DFT results

* monoclinic Mn3CaGe (Cm): r2SCAN (remark: the magnetic order is undecided) net magnetization 0.00 Bohr magnetons per atom
* monoclinic WY3N5 (P2_1/m): r2SCAN atomic volume 15.0 Å^3/atom
* trigonal VNbS3 (P-3c1): r²SCAN+rVV10 maximum local magnetic moment 1.78 Bohr magnetons, saturation magnetic polarisation J_s 0.00 T, ferromagnetic stabilization energy relative to the lowest competing magnetic order -118 meV per magnetic atom
* TmSc3O6 (R3): r2SCAN crystal density 5.35 g/cm³, energy relative to the most stable decomposition products 13 meV per atom
* ZrTi2N4 (Fd-3m): r2SCAN atomic volume 11.7 Å^3/atom
* orthorhombic ordered Ta0.5Nb0.5Os4 (Amm2): r2SCAN net magnetization 0.00 Bohr magnetons per atom
* orthorhombic Ti2Si2O7 (Fdd2): r²SCAN+U G-modulus 74 GPa, elastic modulus (E) 192 GPa
* trigonal LaBaO2 (P-3m1): r2SCAN formation energy -2.92 eV/atom
* hexagonal Al3ScC3 (P6_3/mmc): HSE06 under pressure (with r²SCAN's cells and pressures) change in the lowest direct HSE06 energy gap per unit volumetric strain 0.12 eV
* orthorhombic MgLa2Te4 (I2_12_12_1), NM calculation: r²SCAN+rVV10 crystal density 6.11 g/cm³, cohesive energy 4.47 eV/atom
* monoclinic Ni3Mg4CuO8 (C2/m), start: HSE06: spin-polarised G₀W₀@HSE06 E(lowest unoccupied d) − E_CBM (G₀W₀/HSE06) 0.00 eV
* orthorhombic Re4Al6La6Sr6Ba3O35 (Immm): HSE06 theoretical smallest valence-to-conduction band separation at the same k-point 2.45 eV, crystal density 7.03 g/cm³, energy relative to the most stable decomposition products 51 meV per atom
* monoclinic In5Y3S12 (P2/c): r2SCAN maximum local magnetic moment 0.31 Bohr magnetons, saturation magnetic polarisation J_s 0.00 T, ferromagnetic stabilization energy relative to the lowest competing magnetic order -92 meV per magnetic atom
* monoclinic PdCaO2 (C2/m): r2SCAN crystal density 5.65 g/cm³, cohesive energy 4.83 eV/atom
* orthorhombic Ru2SiO7 (C222_1): r²SCAN+rVV10 atomic volume 11.2 Å^3/atom
* MoTe (Pnma): r²SCAN+rVV10 crystal density 9.43 g/cm³, energy relative to the most stable decomposition products 439 meV per atom, cohesive energy 4.07 eV/atom, Fermi-level density of states 0.77 per eV per atom
* tetragonal Ti2MnC2H (P4/nmm), (001) facet: r2SCAN work function φ 3.88 eV
* orthorhombic WGa3N5 (Pca2_1): r2SCAN crystal density 7.90 g/cm³, energy relative to the most stable decomposition products 112 meV per atom, cohesive energy 4.97 eV/atom
* MAB phase manganese aluminium boride, (151) facet: r2SCAN work function φ 4.54 eV
* orthorhombic RbPO3 (rubidium polyphosphate) (Immm): an optimally tuned hybrid with spin-orbit coupling theoretical band gap 9.14 eV
* triclinic Cr3Gd2S12 (P-1): r2SCAN crystal density 3.99 g/cm³, energy relative to the most stable decomposition products 135 meV per atom, cohesive energy 4.20 eV/atom
* orthorhombic TiAgO2 (Pmmn): r²SCAN+U maximum local magnetic moment 0.14 Bohr magnetons, saturation magnetic polarisation J_s 0.00 T, magnitude of the spin polarization at the Fermi level 16 %, ferromagnetic stabilization energy relative to the lowest competing magnetic order 14 meV per magnetic atom
* Ba2TiVO6 (I41/amd), (101) surface: r2SCAN (remark: may be polar) surface energy γ 0.88 J/m²
* monoclinic SnTiFeO6 (P2/m): r²SCAN+U+rVV10 crystal density 5.06 g/cm³, energy relative to the most stable decomposition products 67 meV per atom
* monoclinic In2NiGeO6 (P2_1/c): r²SCAN+U maximum local magnetic moment 1.70 Bohr magnetons, saturation magnetic polarisation J_s 0.00 T, ferromagnetic stabilization energy relative to the lowest competing magnetic order -2 meV per magnetic atom
* triclinic CrSc3N (P-1): PBEsol G-modulus 48 GPa, elastic modulus (E) 121 GPa
* rhombohedral Pb2Ra5Te4 (R-3m): optB86b-vdW atomic volume 44.4 Å^3/atom
* orthorhombic AuCd2LiS4 (Cmmm): r2SCAN net magnetization 0.00 Bohr magnetons per atom
* orthorhombic ZnHfSr2 (Cmcm): r2SCAN formation energy 0.00 eV/atom
* Cs3AuPb2Sn2 (Pmmn), (100) surface: r²SCAN+rVV10 surface energy γ 0.27 J/m²
* orthorhombic BeZn4O5 (Cmc2_1): r2SCAN atomic volume 10.6 Å^3/atom
* rhombohedral Cr2YAs3 (R-3c): r²SCAN+rVV10 atomic volume 19.6 Å^3/atom